r2SCAN+rVV10 gives a free-standing (100) slab of tetragonal (P42/nmc) Hf0.5Zr0.5O2 with 16 cation layers (Miller indices referred to a 3.6 × 3.6 × 5.2 Å cell, alternating Hf and Zr planes, clean surface) (remark: not checked against measurements) an average metal–oxygen bond distance for surface O bonded to 3 cations of 2.15 angstrom and a ⟨q_Bader⟩ of surface O_3c of -1.32 e.
r2SCAN+rVV10 gives an unsupported (001) nanosheet comprising 8 cationic layers of orthorhombic Pca21-ZrO2 (polar c axis, 27 Å² surface cell with 2 H2O adsorbed per face and 1 H⁺ moved from the P+ face to the P− face) (remark: not checked against measurements) an average metal–oxygen bond distance for O bonded to 3 cations at the negatively poled surface of 2.11 angstrom, an average net Bader charge of O with 3 cation neighbors at the P− surface of -1.32 e, an average metal–oxygen bond distance for O bonded to 4 cations at the negatively poled surface of 2.20 angstrom, an average net Bader charge of O with 4 cation neighbors at the P− surface of -1.35 e, a mean metal–OH distance for OH bonded to 1 metal atom at the negative polar face of 2.16 angstrom and a Bader charge averaged over OH species bonded to 1 cation at the surface with negative bound charge of -0.70 e.